{"compound": "KPO3", "space_group": "R3m", "method": "r2SCAN meta-GGA", "orientationally averaged effective hole mass (harmonic average) [mₑ]": 2.956}
{"compound": "ordered ZnSn0.5Si0.5As2", "space_group": "I-4, tetragonal", "method": "DD-r²SCANH", "computed band-gap energy [eV]": 1.4}
{"compound": "ordered Sc3Si0.5Ge0.5C", "space_group": "Fm-3m, cubic", "system": "ε_biax = +1.6% in the (001) plane", "method": "r2SCAN meta-GGA", "calculated density [g cm⁻³]": 3.677, "mean NN distance [Å]": 2.410, "distance from silicon to the closest atom in its first coordination shell [Å]": 3.148, "distance from Si to its farthest first-shell neighbor [Å]": 3.179, "relative change in the (001) interplanar spacing [%]": -0.436}
{"compound": "ordered Cd0.5Hg0.5S0.25Se0.75", "space_group": "P3m1, trigonal", "method": "DFT (PBEsol)", "computed band-gap energy [eV]": 0.0}